{"compound": "Yb₂AsI", "space_group": "No. 194", "method": "r²SCAN", "theoretical density [g/cm^3]": 7.82, "decomposition energy (negative if stable) [meV/atom]": -10, "energy of cohesion [eV atom⁻¹]": 3.62, "total DOS at the Fermi energy [per eV per atom]": 0.54}
{"compound": "KBaAl₄Si₄", "space_group": "No. 123", "method": "r²SCAN", "theoretical density [g/cm^3]": 2.80, "decomposition energy (negative if stable) [meV/atom]": 43, "energy of cohesion [eV atom⁻¹]": 3.78, "total DOS at the Fermi energy [per eV per atom]": 0.31}
{"compound": "SrRh₆As₄", "space_group": "No. 187", "method": "r²SCAN", "theoretical density [g/cm^3]": 9.57, "decomposition energy (negative if stable) [meV/atom]": 15, "energy of cohesion [eV atom⁻¹]": 4.85, "total DOS at the Fermi energy [per eV per atom]": 0.48}
{"compound": "NaScSe2", "space_group": "R-3m", "method": "PBE", "theoretical density [g/cm^3]": 4.00, "decomposition energy (negative if stable) [meV/atom]": -115, "energy of cohesion [eV atom⁻¹]": 4.20}
{"compound": "Ge₅B₂O₉Te₄", "space_group": "No. 1", "method": "PBE", "theoretical density [g/cm^3]": 2.40, "decomposition energy (negative if stable) [meV/atom]": 51, "energy of cohesion [eV atom⁻¹]": 4.72}
{"compound": "PbFeO₂F", "space_group": "No. 74", "method": "r²SCAN", "theoretical density [g/cm^3]": 8.24, "decomposition energy (negative if stable) [meV/atom]": 109, "energy of cohesion [eV atom⁻¹]": 4.57}
{"compound": "Co₃RuS₈", "space_group": "No. 148", "method": "r²SCAN", "theoretical density [g/cm^3]": 5.16, "decomposition energy (negative if stable) [meV/atom]": 12, "energy of cohesion [eV atom⁻¹]": 4.19, "total DOS at the Fermi energy [per eV per atom]": 0.31}
{"compound": "Co₂Rh₄GaGe", "space_group": "No. 166", "method": "r²SCAN", "theoretical density [g/cm^3]": 10.62, "decomposition energy (negative if stable) [meV/atom]": 9, "energy of cohesion [eV atom⁻¹]": 5.11, "total DOS at the Fermi energy [per eV per atom]": 0.25}
{"compound": "Tl₃SbSe₃", "space_group": "No. 160", "method": "r2SCAN+rVV10", "theoretical density [g/cm^3]": 7.65, "energy of cohesion [eV atom⁻¹]": 2.97}
{"compound": "Cs₂PbHgF₆", "space_group": "No. 148", "method": "r2SCAN+rVV10", "theoretical density [g/cm^3]": 6.42, "energy of cohesion [eV atom⁻¹]": 3.56}
{"compound": "CrVO4-type VPO₄", "method": "PBE", "theoretical density [g/cm^3]": 3.66, "decomposition energy (negative if stable) [meV/atom]": -6, "energy of cohesion [eV atom⁻¹]": 5.77}
{"compound": "FeSbO₄", "space_group": "No. 109", "method": "r²SCAN", "theoretical density [g/cm^3]": 6.06, "decomposition energy (negative if stable) [meV/atom]": -78, "energy of cohesion [eV atom⁻¹]": 4.70, "experiment": "FeSbO4 (rutile, P42/mnm): density 6 g/cm³ (powder)"}
{"compound": "tetragonal NdVO₄", "method": "r2SCANh", "theoretical density [g/cm^3]": 4.97}
{"compound": "Na₂FeSe₂", "space_group": "No. 72", "method": "r2SCAN+rVV10", "theoretical density [g/cm^3]": 3.82, "decomposition energy (negative if stable) [meV/atom]": 1, "energy of cohesion [eV atom⁻¹]": 3.47}
{"compound": "NaBa₂MnH₆", "space_group": "No. 225", "method": "PBE", "theoretical density [g/cm^3]": 4.56, "decomposition energy (negative if stable) [meV/atom]": 39, "energy of cohesion [eV atom⁻¹]": 2.55}
{"compound": "Cu2ZnO4", "space_group": "P2/c", "method": "r²SCAN", "theoretical density [g/cm^3]": 5.50, "decomposition energy (negative if stable) [meV/atom]": 126, "energy of cohesion [eV atom⁻¹]": 3.75}
{"compound": "SrCaAg", "space_group": "No. 63", "method": "r²SCAN", "theoretical density [g/cm^3]": 3.56, "decomposition energy (negative if stable) [meV/atom]": 17, "energy of cohesion [eV atom⁻¹]": 2.45, "total DOS at the Fermi energy [per eV per atom]": 0.77}
{"compound": "GdNi₃Al₂", "space_group": "No. 191", "method": "r²SCAN", "theoretical density [g/cm^3]": 7.24, "decomposition energy (negative if stable) [meV/atom]": 8, "energy of cohesion [eV atom⁻¹]": 4.76, "total DOS at the Fermi energy [per eV per atom]": 0.46}
{"compound": "A-site-ordered perovskite Cu₃Mn₄ThO₁₂", "method": "r²SCAN", "theoretical density [g/cm^3]": 7.02, "energy of cohesion [eV atom⁻¹]": 5.23, "total DOS at the Fermi energy [per eV per atom]": 0.21}
{"compound": "BaCl", "space_group": "No. 225", "method": "PBE", "theoretical density [g/cm^3]": 4.42, "decomposition energy (negative if stable) [meV/atom]": 168, "energy of cohesion [eV atom⁻¹]": 3.46, "total DOS at the Fermi energy [per eV per atom]": 0.69}
{"compound": "Rh2InPb", "space_group": "Fm-3m", "method": "r²SCAN", "theoretical density [g/cm^3]": 12.43, "decomposition energy (negative if stable) [meV/atom]": 152, "energy of cohesion [eV atom⁻¹]": 4.20, "total DOS at the Fermi energy [per eV per atom]": 0.60}
{"compound": "RbCr₂PS", "space_group": "No. 107", "method": "r²SCAN", "theoretical density [g/cm^3]": 3.74, "decomposition energy (negative if stable) [meV/atom]": 104, "energy of cohesion [eV atom⁻¹]": 3.51, "total DOS at the Fermi energy [per eV per atom]": 0.62}
{"compound": "GdI₂Br", "space_group": "No. 12", "method": "r2SCAN+rVV10", "theoretical density [g/cm^3]": 4.93, "decomposition energy (negative if stable) [meV/atom]": 18, "energy of cohesion [eV atom⁻¹]": 3.92}
{"compound": "MnSO4", "space_group": "Cmcm", "method": "r2SCAN+U", "theoretical density [g/cm^3]": 3.61, "experiment": "density 3.47 g/cm³ (α, X-ray density, from lattice constants)"}